Computed values

Task: estimate the RPBE//rev-vdW-DF2 result for the elementary step N2H4* → NH2NH* + H* on EtCp-covered Ru(0001) (1.9 EtCp nm⁻²) (1.59 nm² cell) (remark: any barrier to entering the layer is left out).
Answer: ETS − E(gas-phase reactant) 1.14 eV

Task: estimate the rev-vdW-DF2 result for the reaction NH3* → NH2* + H* on Mo(110) precovered with 1.7 C6H6 per nm² (1.75 nm² cell) (remark: this method missed its lab check on clean surfaces' barriers; any barrier to entering the layer is left out).
Answer: ETS − E(gas-phase reactant) -0.20 eV

Task: estimate the optB88-vdW//rev-vdW-DF2 result for H transfer to the surface, SiH3OC(CH3)(CHC(CH3)(O))* → SiH2OC(CH3)(CHC(CH3)(O))* + H*, on Rh(111) (remark: the same calculation in rev-vdW-DF2 missed its lab check; the path may rise further; the barrier may be far too high, as the path may not begin at the reactant's lowest pose; it probably has a faster way to split; only an estimate, as no saddle converged; a reactant or product has no intact minimum; further bonds break past the saddle).
Answer: ETS − E(gas-phase reactant) -0.93 eV